Compound & System & Method & Remark & Free-carrier-to-dopant ratio n$_{free}$/N$_{dop}$ (carriers in host bands) \\
\hline
SnO2 (P42/mnm) with Se on 4.17% of the Sn sites (1.1×10²¹ cm⁻³) & periodic array of neutral dopants, at the undoped r2SCAN lattice, no spin-orbit coupling & LAK on r2SCAN geometries & not checked against measurements; one dopant per cell can't show mixed charge states & 0.00 \\